Simulation summary

At the transition-state theory on HSE06-D3(BJ)//r2SCAN+rVV10 level, the reaction O-Al(iBu)2* + H → O-Al(iBu)* + isobutane (ligand's removal by a hydrogen atom; following O-H* + Al(iBu)3 → O-Al(iBu)2* + isobutane; the grafted Al is bonded to one O and one OH of the surface) on α-cristobalite SiO2(101) at a hydroxyl coverage of 4.9 nm⁻² (one OH per silanol Si) (1.63 nm² cell) (remark: not checked against measurements; a lower path may exist) shows a common logarithm of the reaction rate in s⁻¹ per open site under 1 Torr of reactant gas at 100 °C of -6.7, a common logarithm of the reaction rate in s⁻¹ per open site under 1 Torr of reactant gas at 200 °C of -4.3, a common logarithm of the reaction rate in s⁻¹ per open site under 1 Torr of reactant gas at 300 °C of -2.8 and a common logarithm of the reaction rate in s⁻¹ per open site under 1 Torr of reactant gas at 400 °C of -1.7.
At the transition-state theory on HSE06-D3(BJ)//r2SCAN+rVV10 with a CCSD(T) cluster correction level, the reaction BH3(g) + Cl* → BH2* + HCl(g) (exchange with a surface group; the two bonds swap partners) at a surface Ge atom on chlorine-passivated germanium (111) surface (1.25 nm² cell) (remark: not checked against measurements) shows a common logarithm of the barrier-crossing frequency per free site, in s⁻¹, from the gas at 1 Torr and 300 °C of -17.0, a common logarithm of the barrier-crossing frequency per free site, in s⁻¹, from the gas at 1 Torr and 400 °C of -14.2 and a common logarithm of the barrier-crossing frequency per free site, in s⁻¹, from the gas at 1 Torr and 500 °C of -12.0.